Simulation summary

At the PBE+D3(BJ) level, a two-dimensional (2D) nanosheet of InGaSeTe (No. 156) (3-layer slab) shows a cleaving energy of 0.31 J/m2. According to MACE-MPA-0+D3(BJ) (machine-learned potential), a two-dimensional (2D) nanosheet of In2TeSe (No. 160) (2-layer slab) has a cleaving energy of 0.31 J/m2. At the PET-OMAD-S+D3(BJ) (machine-learned potential) level, a sheet of Sb2Te3 (Pnma) (2 layers) shows a cleaving energy of 0.84 J/m2. At the r2SCAN+D4 level, a two-dimensional (2D) nanosheet of InSbSe3 (No. 160) (2-layer slab) shows a cleaving energy of 0.27 J/m2. According to MACE-MPA-0+D3(BJ) (machine-learned potential), a two-dimensional (2D) nanosheet of tolbachite (copper dichloride) (No. 12) (2-layer slab) has a cleaving energy of 0.19 J/m2. At the PET-MAD-S 1.6+D3(BJ) (machine-learned potential) level, a two-dimensional (2D) nanosheet of SnSSe (No. 8) (1L nanosheet) shows a cleaving energy of 0.29 J/m2. At the DFT (LDA) level, a two-dimensional (2D) nanosheet of NbSnSeS3 (No. 6) (1L nanosheet) (remark: doubtful: it includes the strain energy of another functional's geometry) shows a cleaving energy of 0.29 J/m2. According to r2SCAN+D3(BJ), a two-dimensional (2D) nanosheet of gallium monosulfide (No. 187) (4-layer slab) has a cleaving energy of 0.28 J/m2. According to PBE+D3(BJ), a sheet of HfPtS4 (P2/m) (3 layers) (remark: doubtful: the cells may differ in a second way, such as a distortion that only some of them made, so their differences needn't come from the stated change) has a cleaving energy of 0.35 J/m2. According to DFT (LDA), a sheet of r-BN (R3m) (4 layers) has a cleaving energy of 0.17 J/m2. According to PBE+D3(BJ), a two-dimensional (2D) nanosheet of Ga3P3H2 (No. 160) (1L nanosheet) has a cleaving energy of 0.34 J/m2. At the r2SCAN+D3(BJ)-ATM level, a two-dimensional (2D) nanosheet of PtSeTe (No. 156) (2-layer slab) shows a cleaving energy of 0.47 J/m2. According to PBE+D3(BJ), a two-dimensional (2D) nanosheet of 1T-PtSSe (1L nanosheet) has a cleaving energy of 0.64 J/m2. According to PBE+D3(BJ), a two-dimensional (2D) nanosheet of diantimony triselenide (No. 62) (1L nanosheet) has a cleaving energy of 0.55 J/m2. According to SevenNet-0+D3(BJ) (machine-learned potential), a sheet of BiSb3S3Te3 (Cm) (1 layer) has a cleaving energy of 0.43 J/m2. According to PBE+D3(BJ), a two-dimensional (2D) nanosheet of lead(IV) fluoride (No. 139) (2-layer slab) has a cleaving energy of 0.28 J/m2. At the rev-vdW-DF2 level, a two-dimensional (2D) nanosheet of VGe2As (No. 160) (1L nanosheet) shows a cleaving energy of 0.65 J/m2. At the PBE+D3(BJ) level, a two-dimensional (2D) nanosheet of In2SeS (No. 156) (1L nanosheet) shows a cleaving energy of 0.30 J/m2. According to DFT (LDA), a two-dimensional (2D) nanosheet of ScAgP2S6 (No. 163) (2-layer slab) has a cleaving energy of 0.22 J/m2. At the PBE+D3(BJ) level, a sheet of MgCdI4 (C2/m) (4 layers) shows a cleaving energy of 0.23 J/m2. At the vdW-DF-C09 level, a two-dimensional (2D) nanosheet of ZrTiSe4 (No. 10) (1L nanosheet) (remark: doubtful: it includes the strain energy of another functional's geometry) shows a cleaving energy of 0.46 J/m2. According to r2SCAN+rVV10, a two-dimensional (2D) nanosheet of SnBiSbTe4 (No. 160) (2-layer slab) has a cleaving energy of 0.31 J/m2. At the PBE+D3(BJ) level, a two-dimensional (2D) nanosheet of AsNbS4 (No. 8) (1L nanosheet) shows a cleaving energy of 0.43 J/m2. At the PET-MAD-S 1.6+D3(BJ) (machine-learned potential) level, a two-dimensional (2D) nanosheet of WSTe (No. 160) (1L nanosheet) shows a cleaving energy of 0.48 J/m2.